## TiFe3Al2 (P4/mmm), neutral Al vacancy, 24-atom cell, from the pure elements
r2SCAN meta-GGA results
remark: doubtful: it includes the strain energy of another functional's geometry
E_form: 2.64 eV

## CaCd3O2S2 (Pmm2)
HSE06 hybrid DFT results
E_f: -1.27 eV atom⁻¹